Computed values

HSE06 gives a P_As× center (site 4 of 5) in As5 Ga5 In2 P2 [#44] (28-atom cell) a calculated largest gap near EF of 1.211 eV and a calculated HOMO-LUMO gap of 1.211 eV.

HISS predicts that the H6 Li1 Rb2 Rh1 (11-20) surface [#164] (8.9 Å film) (remark: doubtful: it includes the strain energy of another functional's geometry) has a surface energy per unit area of 0.35 J/m2.